Computed values

Calculations on Zn3SSeTe (P3m1) with PET-MAD-S 1.6 (machine-learned potential) (remark: without LO-TO splitting) yield an ω_max(Γ) of 308 1/cm.